{"formula": "Ga4VO8", "sg": "C2/m", "xc": "GGA-PBEsol", "highest spin magnetic moment among all atomic sites [μ_B]": 0.835}
{"formula": "VO₃", "sg": "C2/m, #12", "xc": "BEEF-vdW", "highest spin magnetic moment among all atomic sites [μ_B]": 0.809}
{"formula": "Cs₂H₂SSe", "sg": "P1, #1", "case": "neutral vacancy on the H sublattice (next to 1 S), 36-atom cell", "xc": "GGA-PBEsol", "remark": "doubtful: differences from other cells or methods may come from unequal k-meshes, smearings or other settings", "highest spin magnetic moment among all atomic sites [μ_B]": 0.577}
{"formula": "Y₁₅RuO₂₄", "sg": "R3̄, #148", "xc": "r²SCAN+rVV10", "highest spin magnetic moment among all atomic sites [μ_B]": 0.861}
{"formula": "BaIrSbO₆(112̄0) surface", "sg": "P312, #149", "case": "8.0 Å film", "xc": "HSE06 hybrid DFT", "highest spin magnetic moment among all atomic sites [μ_B]": 0.594}
{"formula": "VRu₃Si₂", "sg": "P4/mmm, #123", "xc": "rMS-RPBEl", "remark": "doubtful", "highest spin magnetic moment among all atomic sites [μ_B]": 0.925}
{"formula": "AgBiW₂O₈", "sg": "C2/m, #12", "case": "neutral interstitial H atom, 24-atom cell", "xc": "r2SCAN meta-GGA", "remark": "doubtful: the result may have an error that comes from the set-up or the analysis", "highest spin magnetic moment among all atomic sites [μ_B]": 0.392}
{"formula": "SrSnO3", "sg": "Imma", "case": "Mo substituting for Sn, 1 in 8", "xc": "rMS-RPBEl", "remark": "doubtful: differences from other cells or methods may come from unequal k-meshes, smearings or other settings", "highest spin magnetic moment among all atomic sites [μ_B]": 1.593}